Within DFT (PBEsol), randomly placed Si atoms on Zr sites in Zr2Si (I4/mcm) (6.2 per 100 lattice sites, or 9% of the Zr sites) is found to have a typical d$_{NN}$(Si–Si) of 2.58 angstrom, a typical separation of Si from its nearest Zr neighbour of 2.76 angstrom and a typical d$_{NN}$(Zr–Zr) of 2.93 angstrom.

Os randomly substituted for Si in osmium monosilicide (No. 221) (12% Si-site defects, equivalent to 6.1 in every 100 lattice sites, spins initialized ferromagnetically) was studied in DFT (PBEsol) (remark: relaxed without spin), where its typical d$_{NN}$(Si–Si) equals 2.89 angstrom, its typical separation of Si from its nearest Os neighbour equals 2.46 angstrom and its typical d$_{NN}$(Os–Os) equals 2.75 angstrom.